electron-impact ion-pair formation from gas-phase MoHCl2 giving rearranged MoHCl⁺ and Cl⁻ by B2GP-PLYP-D3(BJ)//ωB97X-D3(BJ) (remark: not checked against measurements) → thermodynamic threshold (T = 0 K) 8.55 eV
gaseous OsBr⁻, quintet, anion of: osmium monobromide by ωB97X-D3(BJ) → Os–Br interatomic distance 2.515 Å
vacant O site in amorphous In–Zn oxide (In:Zn = 1:3), N = 153 atoms, sample 6, EF − E_CBM = 0, with respect to ½O2 by DD-PBE0 (remark: a learned potential made the glass; not checked against measurements) → minimum formation energy among the sites for charge +2 2.11 eV, minimum formation energy among the sites for charge 0 2.60 eV
acid hydrolysis of the Si–C bond in Si(CH2SiH3)2(OH)-CH2SiH3 (a cluster model of SiC or SiCO) by H3O⁺ in aqueous solution, dissociative mechanism, 3 additional explicit waters, etchant concentration 1 mol/L by LC-ωPBE-D3(BJ)/SMD//B3LYP-D4 (remark: this method missed its lab check; probably too high, as the hydronium must stay beside the bond) → Gibbs free energy barrier at 25 °C (largest rise from the reactants or any preceding minimum) 158.2 kJ mol⁻¹, log10 of the pseudo-first-order Eyring rate constant per bond in s⁻¹ at 25 °C and 1 mol/L etchant -14.9
diamond cubic Si (Fd-3m), In on Si's site next to interstitial O, charge 0, spin 1/2, about Cs symmetry, nucleus: Si with 4 Si at 2.35 to 2.36 Å, 7.47 Å from the atom with the most spin by hybrid DFT (HSE06) (remark: the isotropic part lacks core polarization) → eigenvalue of A(²⁹Si) closest to zero -20.0 MHz, intermediate-magnitude principal value of the ²⁹Si hyperfine tensor -21.0 MHz, ²⁹Si HF tensor principal value Aii (largest in magnitude) -31.4 MHz
SiBr2I(a) → SiBrI(a) + Br(a) on the Si-terminated (110) face of Mo5Si3 by RPBE//rev-vdW-DF2 (remark: not checked against measurements) → reaction energy with each species adsorbed separately -1.28 eV
bcc Mo(110) metal-to-metal contact with an interfacial layer of melt-quenched TaN, ca. 10 Å thick, lowest-E of 3 small models, layers in order from the bottom up, parallel close-packed rows by PBEsol + Landauer transport (remark: the same calculation in r2SCAN missed its lab check on sharp joins of pure metals; a learned potential made the glass) → RA product 3.91 fΩ m², average reflection probability R 82.4 %, Landauer conductance per unit cross-sectional area 0.2109 ×10¹⁵ S/m²
reaction Ta((CH3)3CN)(N(CH3)2)2(NH)* → Ta((CH3)3CN)(N(CH3)2)2* + NH* on N-terminated ε-TaN(10-11) by harmonic transition-state theory on r2SCAN+rVV10//rev-vdW-DF2 (remark: the same calculation in rev-vdW-DF2 missed its lab check on barriers) → log10(kf/s⁻¹) at 200 °C 4.3, log10(kf/s⁻¹) at 300 °C 5.6, log10(kf/s⁻¹) at 400 °C 6.5, log10 of the reverse rate constant in s⁻¹ at 300 °C, per site at unit coverages -4.8
gas-phase EI fragmentation ZrOF + e⁻ → [ZrF]⁺ + O + 2e⁻ by B2GP-PLYP-D3(BJ)//ωB97X-D3(BJ) (remark: not checked against measurements) → thermodynamic threshold (T = 0 K) 14.54 eV
amorphous InGaZnO_x (In/Ga/Zn molar ratio 1/1/4), O atom (bonded to 2 Ga and 1 Zn; to 2 Ga and 2 Zn without the defect; 3.34 Å from the defect) at an O vacancy holding one H (charge -1; as H on metal; the missing O was bonded to 1 In and 2 Zn; nearest metals Zn at 1.9 Å, Zn at 1.9 Å, In at 2.5 Å, Zn at 3.0 Å and Ga at 3.1 Å) by LAK on r2SCAN geometries (remark: such values missed their lab check; a learned potential made the glass; metals trap two of the electrons, and in HSE06 such forms are almost never as stable as charge +1; includes a lasting rearrangement of the glass) → ¹⁷O C_Q 4.94 MHz
CH3C(CH3)O adsorbed on Cu(111) by r2SCAN+rVV10//rev-vdW-DF2 (remark: the same calculation in rev-vdW-DF2 missed its lab check on binding energies) → ΔG_ads (harmonic approximation, 200 °C, 10 Pa) 0.56 eV, ΔG_ads (harmonic approximation, 300 °C, 10 Pa) 0.80 eV, ΔG_ads (harmonic approximation, 400 °C, 10 Pa) 1.04 eV
bixbyite In2O3, Ir_In, ground-state structure at each charge state q by DD-r2SCAN (remark: not checked against measurements) → trap level Et − Ev (+/0) 2.60 eV, pressure derivative of the (+1/0) level position above the valence-band maximum 0 meV/GPa, pressure coefficient of the depth of the (+1/0) charge transition level below the conduction band edge 35 meV/GPa